Computed values

compound, space group, case, method, "distance from Mo to its nearest atom (in the bulk, charge 0) [Å]", "Löwdin charge of Mo (in the bulk, charge 0) [e]", "Hirshfeld moment of Mo (in the bulk, charge 0) [μB]", "relaxation volume (in the bulk, charge 0) [Å³]"
Si, Fd-3m, "Si-site Mo impurity at the 90-degree Shockley partial dislocation, Burgers vector 1/6⟨112⟩, line along ⟨110⟩, glide plane (111), core structure: glide set, with the single-period reconstruction, one defect per 15.4 Å of line", r2SCAN, 2.45, 0.42, 1.62, 5.9